Calculated properties

Calculations on SnSi₃O₈ in Pmmm, orthorhombic with DFT-PBE yield a unit-cell edge length a of 2.828 Å, a lattice constant b of 6.215 Å, a c of 6.275 Å, a calculated density of 4.983 g/cm^3, a mean distance to the closest neighbouring atom of 1.815 Å and a mean bond length at the Sn site for 6-fold coordination of 1.997 Å.
Calculations on the (100) surface of SrAuSi₃ in I4mm, tetragonal (6.6 Å slab) with DFT-PBEsol yield a work function φ of 4.01 eV.
With DFT-HSE06, we obtain for NaLi3H4 in Pm-3m a calculated widest gap in the density of states around E_F of 4.470 eV and a calculated gap between the highest occupied and lowest unoccupied levels of 4.470 eV.
When bulk SnSe2 (CdI2 type (C6), P-3m1) is measured, the smallest direct gap is 1.62 eV (direct transition, optical absorption). Calculations on a sheet of 1T-SnSe2 in P-3m1 (3 layers) with HSE06@PBE yield a calculated E_g^dir of 1.518 eV.
With PBE+D3(BJ), we obtain for InGa₅Se₄S₂ in Cm, monoclinic an electron band mass of 0.13 m_0.
With DFT-r2SCAN, we obtain for CsAg3S2 in C2/m a smallest interatomic separation of 2.461 Å.
Calculations on manganese gallium sulfide in I4̄, tetragonal with PBEsol+U yield a maximum spin magnetic moment on a single atom of 4.280 μ_B.
Calculations on Bi_Ge in GeSiO₄ in P2₁2₁2, orthorhombic (sublattice concentration 1/4) with MACE-MPA-0 (machine-learned potential) yield a ΔE_sub of 4.22 eV.
With revPBE+D3(BJ), we obtain for the (100) surface of MgAg₃ in I4/mmm, tetragonal (8.1 Å slab) (remark: doubtful: it includes the strain energy of another functional's geometry) a surface energy per unit area of 1.77 J/m2.
Calculations on In₃Al₂P₃As₂ in Cm, monoclinic with DFT-PBEsol yield an electron band mass of 0.08 m_0.
With DFT-r2SCAN, we obtain for Al₂MnCu in P4/mmm, tetragonal a DOS within ~0.2 eV of E_F of 0.388 states/eV per atom, an average Fermi velocity of 5.317 10⁵ m/s, a DOS spin polarization near E_F of -9.18 % and a maximum spin magnetic moment on a single atom of 2.783 μ_B.
With DFT (LDA), we obtain for the (100) surface of TiAg in P4/nmm, tetragonal (4.3 Å slab) a surface energy per unit area of 2.02 J/m2.